Task: estimate the MACE-MPA-0 (machine-learned potential) result for a substitutional Cr impurity at the Fe site in tetragonal Ni$_{2}$Fe (space group I4/mmm) (1-in-9 replacement).
Answer: energy of substitution 0.29 eV

Task: estimate the PET-OMAD-S (machine-learned potential) result for a substitutional B impurity at the Ge site in cubic Ge$_{3}$C$_{5}$ (space group P$\bar{4}$3m) (1-in-24 replacement).
Answer: energy of substitution -0.32 eV

Q: What does PBEsol give for a substitutional S impurity at the As site (site 2 of 5) in rhombohedral Al$_{4}$GaAs$_{5}$ (space group R3m) (1-in-15 replacement)?
A: The energy of substitution is 0.13 eV.

Task: estimate the PBEsol result for a substitutional Si impurity at the Al site (4-fold site) in rhombohedral Al$_{2}$NP (space group R3m) (1-in-26 replacement) (remark: doubtful: it includes the strain energy of another functional's geometry).
Answer: energy of substitution -0.04 eV